Calculated properties

## R3c LiTaO3(11-20) on Fm-3m Ni(100)
r2SCAN+rVV10 results
remark: an idealized interface; this method failed its lab check
inverse interface capacitance with frozen ions: -1.3 m²/F
added equivalent oxide thickness with frozen ions: -0.5 Å

## monolayer tin disulfide covered by c-BN (110)
r2SCAN+rVV10 results
remark: an idealized interface; this method failed its lab check
inverse interface capacitance with frozen ions: 12.3 m²/F
added equivalent oxide thickness with frozen ions: 4.2 Å

## cubic tantalum nitride (100) covered by tetragonal zirconia (001) (distorted by relaxation)
r2SCAN+rVV10 results
remark: an idealized interface; this method failed its lab check
inverse interface capacitance with frozen ions: -0.2 m²/F
added equivalent oxide thickness with frozen ions: -0.1 Å

## Pnma YAlO3(001) on P42/mnm IrO2(100)
r2SCAN+rVV10 results
remark: an idealized interface; this method failed its lab check
inverse interface capacitance with frozen ions: 1.4 m²/F
added equivalent oxide thickness with frozen ions: 0.5 Å

## bcc niobium (100) covered by monoclinic zirconia (11-1)
r2SCAN+rVV10 results
remark: an idealized interface; this method failed its lab check
inverse interface capacitance with frozen ions: -3.4 m²/F
added equivalent oxide thickness with frozen ions: -1.2 Å

## bcc molybdenum (110) covered by monoclinic yttrium orthosilicate (11-1)
r2SCAN+rVV10 results
remark: an idealized interface; this method failed its lab check
inverse interface capacitance with frozen ions: -0.5 m²/F
added equivalent oxide thickness with frozen ions: -0.2 Å

## fcc copper (100) covered by cubic magnesium aluminate (100)
r2SCAN+rVV10 results
remark: an idealized interface; this method failed its lab check
inverse interface capacitance with frozen ions: 0.4 m²/F
added equivalent oxide thickness with frozen ions: 0.1 Å

## fcc copper (100) covered by orthorhombic strontium hafnate (010)
r2SCAN+rVV10 results
remark: an idealized interface; this method failed its lab check
inverse interface capacitance with frozen ions: -1.0 m²/F
added equivalent oxide thickness with frozen ions: -0.4 Å

## fcc gold (111) covered by hafnium oxide (011) (Pbca)
r2SCAN+rVV10 results
remark: an idealized interface; this method failed its lab check
inverse interface capacitance with frozen ions: 2.3 m²/F
added equivalent oxide thickness with frozen ions: 0.8 Å

## 3C-SiC (100) covered by silica, slab 3 of 3
r2SCAN+rVV10 results
remark: an idealized interface; not checked against measurements
inverse interface capacitance with frozen ions: 10.1 m²/F
added equivalent oxide thickness with frozen ions: 3.5 Å

## P63/mmc BN(0001) on Fm-3m CoSi2(111)
r2SCAN+rVV10 results
remark: an idealized interface; this method failed its lab check
inverse interface capacitance with frozen ions: 4.0 m²/F
added equivalent oxide thickness with frozen ions: 1.4 Å

## cubic cobalt disilicide (110) covered by orthorhombic AlGaN2 (100), which rearranged
r2SCAN+rVV10 results
remark: an idealized interface; this method failed its lab check
inverse interface capacitance with frozen ions: 0.3 m²/F
added equivalent oxide thickness with frozen ions: 0.1 Å

## fcc palladium (100) covered by cubic magnesium aluminate (100)
r2SCAN+rVV10 results
remark: an idealized interface; this method failed its lab check
inverse interface capacitance with frozen ions: 1.6 m²/F
added equivalent oxide thickness with frozen ions: 0.5 Å

## Fd-3m ZnGa2O4(110) on Pm-3m FeCo(110)
r2SCAN+rVV10 results
remark: carriers leaked into the film; an idealized interface; this method failed its lab check
inverse interface capacitance with frozen ions: -2.5 m²/F
added equivalent oxide thickness with frozen ions: -0.9 Å

## β-Mo2N (100) covered by hexagonal beryllium oxide (10-10)
r2SCAN+rVV10 results
remark: an idealized interface; this method failed its lab check
inverse interface capacitance with frozen ions: 0.2 m²/F
added equivalent oxide thickness with frozen ions: 0.1 Å

## P63mc BeO(10-10) on Fm-3m Rh(100)
r2SCAN+rVV10 results
remark: an idealized interface; this method failed its lab check
inverse interface capacitance with frozen ions: -0.8 m²/F
added equivalent oxide thickness with frozen ions: -0.3 Å